Calculations on LiNa2AgI4 (I-42m) with DD-RSH-CAM yield a theoretical band-gap energy of 5.65 eV.
With DFT (LDA), we obtain for Al1 As1 P1 Sc1 (No. 8) a theoretical band-gap energy of 1.14 eV.
Calculations on Bi1 Na1 O6 Sc2 (No. 146) with revPBE0+SOC yield a theoretical band-gap energy of 4.26 eV.
Calculations on As1 Na2 S4 Sc1 (No. 10) (on the lattice of Na2ScSbS4) with DFT-PBEsol yield a theoretical band-gap energy of 1.41 eV.
Calculations on As1 In5 P1 Sb3 (No. 160) with DFT-HSE06 yield a theoretical band-gap energy of 0.00 eV.
Calculations on TiSnTe (P4/nmm) with DFT-HSE06 yield a theoretical band-gap energy of 0.00 eV.
With DFT-HSE06, we obtain for Al2 Bi3 In3 P2 (No. 160) (on the lattice of In3Al2P2Sb3) a theoretical band-gap energy of 0.00 eV.
With DFT-PBEsol, we obtain for Co2 Ge1 La2 Si1 (No. 99) a theoretical band-gap energy of 0.00 eV.
Calculations on Cl6 In1 K2 Tl3 (No. 5) (on the lattice of K2Tl3InBr6) with DD-RSH-CAM+SOC yield a theoretical band-gap energy of 4.73 eV.
Calculations on HfHgS2 (P3m1) with WC yield a theoretical band-gap energy of 0.21 eV.
Calculations on Al1 In1 N2 (No. 31) (-1.6% uniaxial strain along [010]) with DFT-PBEsol yield a theoretical band-gap energy of 1.11 eV. As measured, Al0.5In0.5N (alloy, wurtzite, P63mc) has an optical gap of 2.56 eV (film, sputtered on sapphire, degenerate n-type 10^20-10^21 cm-3, Burstein-Moss shifted).
With DFT-r2SCAN, we obtain for In1 Lu5 (No. 123) a theoretical band-gap energy of 0.00 eV.
With DFT-r2SCAN, we obtain for Mg1 Pt1 Zn1 (No. 6) a theoretical band-gap energy of 0.00 eV.
With DFT-r2SCAN, we obtain for Mg1 Se1 (No. 160) (+0.8% uniaxial strain along [1-100]) a theoretical band-gap energy of 3.32 eV. In experiments on unstrained Mg1 Se1 (zincblende, F-43m), the band gap is 4.0 eV.
Calculations on La1 Mg1 Ni2 (No. 166) with DFT-r2SCAN yield a theoretical band-gap energy of 0.00 eV.
Calculations on Ag1 As2 Cd1 La1 (No. 156) (on the lattice of LaAgCdP2) with DFT-PBEsol yield a theoretical band-gap energy of 0.47 eV.
Calculations on GeTiO4 (Cc) with r2SCAN+D3(BJ) yield a theoretical band-gap energy of 4.71 eV.
With DFT (LDA), we obtain for Br2 O2 Sc1 V1 (No. 25) a theoretical band-gap energy of 0.00 eV.
With GAM, we obtain for Ge1 Mg2 O4 (No. 74) (+1% uniaxial strain along [001]) a theoretical band-gap energy of 3.01 eV. Measurements on Ge1 Mg2 O4 (spinel, Fd-3m) find an optical gap of 5.1 eV (film, spectroscopic ellipsometry).
With rVV10, we obtain for S3 Sb2 (No. 14) (-0.8% biaxial strain in the (010) plane) a theoretical band-gap energy of 1.24 eV. When unstrained S3 Sb2 (stibnite, Pnma) is measured, the band gap is 1.72 eV.
Calculations on Ir1 Pb1 V1 (No. 216) with mBEEF yield a theoretical band-gap energy of 0.68 eV.
With DFT-r2SCAN, we obtain for Al4 As2 P1 Sb1 (No. 121) a theoretical band-gap energy of 1.52 eV.
Calculations on Al7 N3 Sb4 (No. 146) with evGW0@r2SCAN yield a theoretical band-gap energy of 1.32 eV.
Calculations on S4 Sr2 Th1 (No. 65) with DFT-HSE06 yield a theoretical band-gap energy of 3.51 eV.
Calculations on Y3Sc2AlN6 (Cmmm) with B3PW91 yield a theoretical band-gap energy of 1.67 eV.
With DFT-HSE06, we obtain for Mo1 Nb2 Ta1 (No. 12) (on the lattice of Nb2WMo) a theoretical band-gap energy of 0.00 eV.
With sX-LDA, we obtain for In4AsPBi2 (I-4) (+1.5% biaxial strain in the (001) plane, other dimensions held) a theoretical band-gap energy of 0.00 eV.
Calculations on Rh3 Zn1 (No. 47) with DFT-r2SCAN yield a theoretical band-gap energy of 0.00 eV.
With B1WC, we obtain for Ge1 Si5 (No. 119) (-2.4% uniaxial strain along [001]) a theoretical band-gap energy of 0.88 eV.
With DFT-HSE06, we obtain for Zn4SSe3 (P-43m) (at 4 GPa) a theoretical band-gap energy of 2.83 eV.
Calculations on Ba3Se (R-3m) with DFT-HSE06 yield a theoretical band-gap energy of 0.00 eV.
With DFT (LDA), we obtain for Cd1 Hg3 S5 Zn1 (No. 160) (at 2 GPa) a theoretical band-gap energy of 0.00 eV.